First-principles data

Measurements on HgCl2 (Pnma) find a band gap of 4.4 eV. We ran G0W0 from PBE on HgCl₂ [Pnma] (using the r2SCAN-rVV10 relaxed structure) and found that its computed minimum direct band gap is 4.82 eV.
Measurements on BaCrO4 (Pnma) find a bulk modulus of 53 GPa. When BaCrO4 [Pnma] is calculated with rVV10, the bulk modulus K is 56 GPa.
When CoSb3 (Im-3) is measured, the formation enthalpy is -67 kJ/mol (skutterudite). When CoSb3 [Im-3] is calculated with r²SCANh, the formation energy per atom is -0.11 eV atom⁻¹.
When NiSi (Pnma) is measured, the formation enthalpy is -20.6 kcal/mol (298 K). When MnP-type NiSi is calculated with r²SCAN+D3, the formation energy per atom is -0.51 eV atom⁻¹.
We ran PBEsol+U, on the crystal relaxed again in that, with a U of 3.32 eV on Co on cubic KCoF₃ (remark: the highest of several) and found that its ωLO(q → 0) is 512 cm⁻¹.
We ran DFT (PBE) on tetragonal NdVO₄ and found that its highest Γ-point phonon frequency including LO-TO splitting is 915 cm⁻¹.
In the lab, ZrSi2 (Cmcm) shows a formation enthalpy of -151.1 kJ/mol (orthorhombic). When C49 ZrSi₂ is calculated with HSEsol, the formation energy per atom is -0.76 eV atom⁻¹.
Experimentally, ZnSiP2 (I-42d) has a = 5.401 Å (chalcopyrite, 298 K). We ran SCAN on chalcopyrite ZnSiP₂ [I4̄2d] and found that its lattice constant a is 5.360 Å and its c-axis lattice parameter is 10.440 Å.